| compound | symmetry | system | method | remark | result |
|---|---|---|---|---|---|
| aqueous cleavage of the Si-O bond of Si(CH3)3-OSi(OH)3 (a cluster model of a silylated oxide or low-k film) by HF2⁻ with NH4⁺ | - | reactants plus 3 explicit H2O, preformed etchant complex conc. 1 M, direct non-adduct route | ωB97M-V/SMD//B3LYP-D4 | this method missed its lab check | relative Gibbs energy of the pre-reactive complex (25 °C, separated reactants as zero) 14.5 kJ mol⁻¹; free energy of activation (ΔG‡) measured from the separate reactants for Si-O bond rupture accompanied by Si-F bond formation and hydrogen transfer at 25 °C 77.3 kJ mol⁻¹; Gibbs free energy change from the separated reactants to the product complex at 25 °C 16.7 kJ mol⁻¹ |
| SiF<sub>3</sub>/MoSi<sub>2</sub>(110) (tetragonal phase, Mo/Si-terminated) | - | - | rev-vdW-DF2 | this method missed its lab check | E<sub>form</sub> (ref. HF(g), SiH<sub>4</sub>(g), H<sub>2</sub>(g)) -4.89 eV |
| reaction of [In(C<sub>2</sub>H<sub>4</sub>NO<sub>2</sub>)(H<sub>2</sub>O)<sub>4</sub>]²⁺ with C<sub>2</sub>H<sub>4</sub>NO<sub>2</sub>⁻ in water to give [In(C<sub>2</sub>H<sub>4</sub>NO<sub>2</sub>)<sub>2</sub>(H<sub>2</sub>O)<sub>2</sub>]⁺ and 2 H<sub>2</sub>O | - | ligand, in any protonation state: glycinate | PBE0-D3(BJ)/SMD//B3LYP-D4 with no outer waters | the same calculation in ωB97M-V/SMD missed its lab check; the method's mean absolute error on like measurements is 8.8 log units | log₁₀ K<sub>bind</sub> (25 °C) 17.1 |
| rutile SnO<sub>2</sub> | - | Fe<sub>Sn</sub> center, charge -1, spin 5/2, about D2h symmetry, nucleus: Fe with 6 O at 2.04 to 2.05 Å, part of the defect and with the most spin | hybrid DFT (HSE06) | transition-metal guests' couplings missed their lab check; the orbital term is left out, and may be large | isotropic component of the ⁵⁷Fe A tensor -21.1 MHz; axial component T of the ⁵⁷Fe hyperfine tensor (A∥ = a<sub>iso</sub> + 2T) -0.04 MHz |
| GaN | P63mc | S on N's site at the threading screw (c-type) dislocation, Burgers vector [0001], line along [0001], lowest core structure found, one defect per 10.4 Å of line | DFT (r2SCAN) | this method missed its lab check in Si | segregation energy to the dislocation with E<sub>F</sub> at VBM + 1.02 eV, sign chosen so that positive means attraction 1.81 eV; segregation energy to the dislocation with E<sub>F</sub> at VBM + 2.25 eV, sign chosen so that positive means attraction 1.90 eV |
| HfZrO<sub>4</sub> | Pc, monoclinic | Si<sub>Hf</sub> center, polar orthorhombic phase, Hf and Zr in alternate (001) planes, charge +1, spin 1/2, about C1 symmetry, nucleus: O with 1 Hf at 2.04 Å, 1 Zr at 2.14 Å and 1 O at 2.31 Å, with the most spin | DD-PBE0 on HSE06 geometries | - | ¹⁷O A<sub>iso</sub> -39.0 MHz; ¹⁷O anisotropic hfi parameter (A∥ − a)/2 -108 MHz; ¹⁷O quadrupolar coupling constant C<sub>Q</sub> -11.7 MHz; net spin within the atom's Voronoi cell 0.701 electrons |
| reaction 6 Al3Ti(s) + Al(C2H5)3(g) → 6 TiC(s) + 19 Al(s) + 15/2 H2(g) | - | - | optB88-vdW//rev-vdW-DF2 | this method missed its lab check, putting depositions too far uphill | electronic energy of reaction 0.03 eV; reaction free energy at 200 °C with each gas at 1 bar -5.20 eV; reaction free energy at 300 °C with each gas at 1 bar -5.95 eV; reaction free energy at 400 °C with each gas at 1 bar -6.71 eV |
| bare monoclinic HfO<sub>2</sub>(001) substrate | - | ordered monolayer of the carboxylic acid C3H6O2 (R-COOH → RCOO* + H*, R = ethyl, H* on a surface anion), Γ = 3.79 molecules nm⁻², 1/cell | BEEF-vdW on rev-vdW-DF2 geometries | not checked against measurements; includes a rearrangement of the surface | per-molecule reaction energy ΔE<sub>r</sub> (from the uncoated surface and gaseous reactant, ΔE<sub>r</sub> < 0 favorable) -1.78 eV |
| InGaZnO<sub>4</sub> | P2/m, monoclinic | (N<sub>O</sub>–Si<sub>Ga</sub>) defect complex, Ga and Zn ordered in rows, charge +1, C1 symmetry, local vibrational mode: the highest of 4, mainly a stretch of O-Si | DFT (r2SCAN) | its lab check passed, but had no case like this | harmonic vibrational frequency 885 cm^-1; ω<sub>harm</sub> (defect ²⁸Si → ³⁰Si) 873 cm^-1; harmonic LVM frequency with one ¹⁶O located 1.64 Å from the defect Si replaced by ¹⁸O 863 cm^-1 |
| substrate-free ZrO<sub>2</sub> film 8 cation layers thick, cut parallel to the (110) plane of the monoclinic P21/c crystal | - | 3 H<sub>2</sub>O(ads) per side per cell, cell area 39 Å² | PBEsol on r2SCAN+rVV10 geometries | not checked against measurements | E − E<sub>ref</sub> (ref.: bulk monoclinic P21/c with isolated H<sub>2</sub>O at 0 K) -104.0 meV per cation |
| (2×2) oxygen-covered Ru(0001) surface (¼ ML in threefold hcp sites) | - | tetrakis(ethylmethylamido)hafnium adsorbed, 10 Pa gas pressure, 1.01 nm² cell | transition-state theory on optB88-vdW//r2SCAN+rVV10 | not checked against measurements; crowded by its periodic images | log10(θ) at adsorption-desorption equilibrium for the intact molecule, 250 °C, reactions ignored 0.0 |
| the gas-phase dissociative ionization e⁻ + TiOCl → TiCl + O⁺ + 2 e⁻ | - | - | CCSD(T)//ωB97X-D3(BJ) | not checked against measurements; a large triples correction | thermochemical threshold at 0 K 20.72 eV |
| •Si≡C3 defect near the SiO<sub>2</sub>/4H-SiC(11-20) interface | - | 0.8 Å into the 4H-SiC from interface 2, total charge +1, reaction: Si-H + H in a bond of the channel → bare Si + H2 | DFT (r2SCAN) | one path at one site in one model; an end point may not be fully relaxed; a higher saddle may be missing; more than one step, with one saddle converged; the path dips below its start; the same calculation in HSE06 missed its lab check | E<sub>a</sub>,fwd 0.78 eV |
| Si<sub>2</sub>N<sub>2</sub>O glass | - | reaction Si-O + H2 → Si-H + H-O of one molecule with one Si-O bond, activated complex for one scissile bond of 1.63 Å, chosen for a low-energy TS, Si under attack linked to 3 O and 1 N, leaving-group O linked to 2 Si at 120° to that bond | r2SCAN+rVV10 | a learned potential made the glass; the attacked bond doesn't fully break | partial-Hessian imaginary frequency (remaining host atoms fixed) 1219 cm^-1; interatomic distance from the attacked Si center to the leaving-group O 1.80 Å; distance between the attacked Si and the attacking H of the molecule 1.71 Å; d(H_attacking–H_transferred) 1.00 Å; distance between the leaving-group oxygen and the transferring hydrogen 1.25 Å |
| amorphous Al<sub>2</sub>O<sub>3</sub> surface bearing 7.2 OH groups per nm² | - | reaction O-H* + Hf(OtBu)4 → O-Hf(OtBu)3* + tBuOH (Hf(OtBu)4 = tetrakis(tert-butoxo)hafnium), 10 Pa gas pressure, 2.22 nm² cell | transition-state theory on r2SCAN+rVV10 | this method missed its lab check on sticking probabilities; an approximate top, which may be no true saddle; includes a surface proton's move; one patch of a glass that a learned potential made; other bonds change too; the slab has a lower form | Arrhenius activation energy of the reaction from the adsorbed state at 250 °C 0.21 eV; log10(ν / s⁻¹) of the reaction out of the adsorbed state at 250 °C 12.3; log10 of the forward rate constant from the adsorbed state (s⁻¹) at 250 °C 10.2 |
| ceria (CeO<sub>2</sub>) | Fm-3m, cubic | Sc<sub>Ce</sub> center | DFT (r2SCAN) | this charge state isn't settled | Q<sub>Bader</sub>(Sc), q = +3 2.13 e |
| BF<sub>3</sub> on β-Si<sub>3</sub>N<sub>4</sub>(0001) with surface coverages of 6.0 OH/nm² and 6.0 NH/nm² | - | molecularly adsorbed at 0.67 per nm² | RPBE-D3//r2SCAN+rVV10 | not checked against measurements; the surface is metastable, as it has a lower form; a bond of the surface opens | binding energy to the surface (negative if bound) -0.49 eV |
| rhombohedral LaAlO3 | R-3c | Sb on La's site | hybrid DFT (HSE06) | - | r<sub>min</sub>(Sb–O), charge state q = +2 2.04 Å; Sb dopant offset from the lattice site at q = +2 0.65 Å; r<sub>min</sub>(Sb–O), charge state q = 0 2.20 Å; Sb dopant offset from the lattice site at q = 0 0.53 Å |
| dissociation of GeCl<sub>2</sub>(NH<sub>2</sub>)<sub>2</sub> into GeCl(NH<sub>2</sub>)<sub>2</sub> and Cl in the gas phase | - | - | ωB97M-V//ωB97X-D3(BJ) | not checked against measurements | bond dissociation energy at 0 K 4.11 eV |
| Mo | Im-3m, cubic | uniaxial tension along [100] superimposed on a constant hydrostatic tensile stress of 2 GPa, other stress components relaxed, stress and strain relative to the hydrostatic state | DFT (r2SCAN) | - | lateral strain ε<sub>lat</sub> parallel to [010] at 1% axial extension -0.2 %; lateral strain ε<sub>lat</sub> parallel to [010] at 2.5% axial extension -0.6 %; lateral strain ε<sub>lat</sub> parallel to [010] at 5% axial extension -1.1 %; lateral strain ε<sub>lat</sub> parallel to [010] at 7.5% axial extension -1.7 %; lateral strain ε<sub>lat</sub> parallel to [010] at 10% axial extension -2.4 %; lateral strain ε<sub>lat</sub> parallel to [010] at 12.5% axial extension -3.1 % |
| amorphous In-Zn-O with In:Zn = 1:3 | - | Zn atom (bonded to 4 O; 3.86 Å from the defect) at interstitial H (charge -1; as a hydroxyl; nearest metals Zn at 2.4 Å, Zn at 2.5 Å, Zn at 2.6 Å, Zn at 2.6 Å and Zn at 2.7 Å) | HSE06 on r2SCAN geometries | such values missed their lab check; a learned potential made the glass; it may ionize in a larger cell; metals trap two of the electrons, and in HSE06 such forms are almost never as stable as charge +1 | ⁶⁷Zn NQCC (C_Q) 26.7 MHz |
| Cl atom adsorbed on the Al-terminated Al<sub>3</sub>Ti(110) surface | - | - | r2SCAN+rVV10//rev-vdW-DF2 | the same calculation in rev-vdW-DF2 missed its lab check | ΔE<sub>ads</sub> (negative for stable adsorption) -3.74 eV; E<sub>f</sub> (vs. HCl(g), H<sub>2</sub>(g)) -1.47 eV |
| 180°-twisted bilayer with a lower MoS<sub>2</sub> layer on AbA sites and an upper WS<sub>2</sub> layer on BaB sites | - | sites lettered from the bottom, anions in capitals, strained to a common lattice, in an applied vertical field D/ε0, positive upward, atoms held fixed, steps are vacuum above minus below, without the applied field's own drop | HSE06 on r2SCAN+rVV10 geometries | not checked against measurements | electrostatic potential step Δφ at -2 V/nm -1994.6 mV; electrostatic potential step Δφ at 0 V/nm 23.5 mV; electrostatic potential step Δφ at 2 V/nm 2043.0 mV |
| B4 ZnO | - | N<sub>O</sub> center, charge +2, spin 1/2, about Cs symmetry, nucleus: O with 1 N at 1.36 Å and 1 Zn at 2.00 Å, 1.36 Å from the atom with the most spin | r2SCAN on HSE06 geometries | this charge is never the stable one | ¹⁷O quadrupolar coupling constant C<sub>Q</sub> -11.0 MHz; net spin within the atom's Voronoi cell 0.333 electrons |
| gaseous Hf(NMe2)4(AsH3) | - | - | PBE0-D3(BJ) | - | dipole moment 0.16 D; ε<sub>HOMO</sub> -5.81 eV; calculated ΔE<sub>HOMO</sub>-LUMO 5.42 eV; ZPE correction to the electronic energy 913.6 kJ mol⁻¹; standard molar entropy at 298 K 720 J/(mol K); harmonic ν̃ of the most intense IR band 989 cm^-1 |
| Si3Ge (P-4m2) with Al on 1.56% of the Ge sites (1.9×10²⁰ cm⁻³) | - | ordered alloy, periodic array of neutral dopants, at the undoped r2SCAN lattice, no spin-orbit coupling | LAK on r2SCAN geometries | not checked against measurements | hole–dopant coupling strength (RMS matrix element × cell volume, Δk = 0.40 Å⁻¹, 0.08 eV from the VBM) 220 eV Å³ |
| gaseous Re(OH)⁻ | - | sextet, anion of: hydroxorhenium | ωB97X-D3(BJ) | - | Re-O internuclear distance 2.047 Å |
| Si<sub>2</sub>Cl<sub>6</sub> on bare tetragonal rutile TiO<sub>2</sub>(110) | - | molecularly adsorbed at 0.87 per nm² | r2SCAN+rVV10 | at best metastable, as a reacted form is lower in r2SCAN+rVV10; some Bader basins are ill defined | Bader charge on the adsorbate (net, positive for electron loss) 0.05 e |
| gas-phase dissociative ionization e⁻ + HfCp2(OH) → HfCp(OH) + Cp⁺ + 2 e⁻ | - | - | ωB97M-V//ωB97X-D3(BJ) | not checked against measurements; spin-contaminated | thermochemical threshold at 0 K 12.64 eV |
| gas-phase dissociative electron attachment e⁻ + SiH2(NEt2) → SiH2 + NEt2⁻ | - | - | PBE0-D3(BJ)//ωB97X-D3(BJ) | not checked against measurements | thermochemical threshold at 0 K 2.44 eV |
| 4H-SiC | P63mc | interstitial H next to interstitial N, 4H polytype, charge 0, on the C site with 4 Si at 1.88 to 1.90 Å | DFT (r2SCAN) | such values missed their lab check | initial-state ΔBE(C 1s) vs. defect-free crystal (single atom at r = 0.8 Å from defect center) 0.36 eV; initial-state contribution to the C 1s XPS binding-energy shift from the pristine crystal, averaged over 2 atoms 2.5 Å from the defect centre 0.05 eV; initial-state contribution to the C 1s XPS binding-energy shift from the pristine crystal, averaged over 2 atoms 3.0 Å from the defect centre -0.17 eV; initial-state C 1s BE shift vs. pristine bulk (one atom at 3.1 Å from the defect center, lower-valued of 2 distinct environments there) -0.37 eV; initial-state C 1s core-level shift (CLS, binding-energy scale) from pristine bulk for one atom in the shell 3.1 Å from the defect center, higher in value of the shell's 2 site classes 0.20 eV; initial-state ΔBE(C 1s) vs. defect-free crystal (single atom at r = 3.6 Å from defect center) -0.19 eV |
| the reaction CHNH* → CNH* + H* on Si-terminated Mo5Si3(110) | - | - | optB88-vdW//rev-vdW-DF2 | not checked against measurements | reaction energy at infinite separation of the adsorbed species 0.37 eV |